DFT results

We ran PBE on the (11-20) surface of KCaCO3F (P-6m2) (5.2 Å film) and found that its surface energy is 0.4 J/m².

We ran PET-OMAD-S (machine-learned potential) on the (11-20) surface plane of CGe4Si5 (R3m) (7.5 Å film) and found that its surface energy is 0.9 J/m².

We ran r²SCAN on S substituting for Br in YBi2O4Br (P4/mmm) (1 in 4) and found that its substitution energy is 2.7 eV.

We ran HSE06@PBE on an isolated sheet of InSe (R3m) (2 layers) and found that its ionization energy is 6.0 eV.

When the (0001) surface plane of hexagonal CrSi2 (12.7 Å film) is calculated with r²SCAN (remark: doubtful: it includes the strain energy of another functional's geometry), the surface energy is 2.0 J/m².

We ran PET-OMat-S (machine-learned potential) on As2CaCoNi (I-4m2) and found that its elastic constant C44 is 47.43 GPa.

When the (11-20) surface plane of NiPdSi (P3m1) (5.9 Å film) is calculated with r²SCAN, the density of states within about 0.2 eV of the Fermi level is 0.536 states/eV per atom.

When the (001) surface plane of cotunnite-type O2Zr (12.9 Å film) is calculated with r²SCAN (remark: doubtful: it includes the strain energy of another functional's geometry), the surface energy is 1.3 J/m². In the lab, O2Zr (monoclinic, P21/c) shows a mean surface energy of 3.4 J/m² (surface enthalpy, anhydrous surface, averaged over facets, calorimetry on nanoparticles).